{"formula": "D03 Fe3Ga", "sg": "Fm-3m", "case": "Zr substituting for Fe (next to 8 Fe), 1 in 24", "xc": "DFT-PBEsol", "ΔE_sub [eV]": -0.06}
{"formula": "TiWAs2", "sg": "Pmc2_1", "xc": "DFT-r2SCAN", "DOS within ~0.4 eV of E_F [states/eV per atom]": 0.408}
{"formula": "(11-20)-oriented YTlGeBr6 surface", "sg": "P312", "case": "14.4 Å film", "xc": "DFT (LDA)", "ionisation energy [eV]": 6.84}
{"formula": "Cs4K4Te3Se", "sg": "I4mm", "xc": "DFT-r2SCAN", "m_e* [m_0]": 0.28}
{"formula": "WAl12", "sg": "Im-3", "case": "Cd-for-Al substitution, 1 in 24", "xc": "AM05", "remark": "doubtful: it includes the strain energy of another functional's geometry", "ΔE_sub [eV]": 0.75}
{"formula": "Hf4AuS8", "sg": "I-4m2", "case": "neutral vacancy on the S sublattice (4-fold site), 26-atom cell, from the pure elements", "xc": "DFT-r2SCAN", "formation energy E_f [eV]": 1.72}
{"formula": "Sr2NiGe", "sg": "R3m", "case": "Si-for-Ge substitution, 1 in 7", "xc": "BLYP", "remark": "doubtful: it includes the strain energy of another functional's geometry", "ΔE_sub [eV]": 0.04}
{"formula": "Sr3Au2SnPb3", "sg": "Cm", "xc": "DFT-PBEsol", "bulk modulus [GPa]": 42}
{"formula": "(10-10)-oriented Sn3Sb2Se6 surface", "sg": "P-31m", "case": "12.1 Å film", "xc": "DFT-PBEsol", "remark": "doubtful: the cell's symmetry or starting geometry may have kept it from a lower structure", "DOS within ~0.2 eV of E_F [states/eV per atom]": 0.216}
{"formula": "(0 1 0)-oriented TaW2Mo surface", "sg": "Immm", "case": "6.7 Å film", "xc": "DFT-HSE06", "E_vac − E_F [eV]": 4.84}
{"formula": "VRuCoPt", "sg": "Pmmm", "case": "neutral Ru-on-vanadium antisite defect, 32-atom cell", "xc": "DFT-r2SCAN", "DOS within ~0.4 eV of E_F [states/eV per atom]": 0.878}
{"formula": "CsSnF2Br", "sg": "Cm", "case": "neutral vacancy on the Sn sublattice, 35-atom cell", "xc": "B3PW91", "calculated widest band gap in the vicinity of the Fermi level [eV]": 3.973, "calculated energy gap between occupied and unoccupied states [eV]": 3.973}
{"formula": "Fe8In", "sg": "C2/m", "xc": "DFT-r2SCAN", "net spin moment [μB per atom]": 2.39}
{"formula": "Rh2Pd", "sg": "I4/mmm", "case": "(100) surface, 5.4 Å film", "xc": "SOGGA", "DOS within ~0.2 eV of E_F [states/eV per atom]": 2.152}
{"formula": "Sc3Zn2Ga", "sg": "P-3m1", "case": "neutral N at an interstitial site, 36-atom cell", "xc": "optPBE-vdW", "DOS within ~0.4 eV of E_F [states/eV per atom]": 0.702}
{"formula": "HfPdCu", "sg": "P4/mmm", "xc": "DFT-HSE06", "calculated band gap [eV]": 0.00}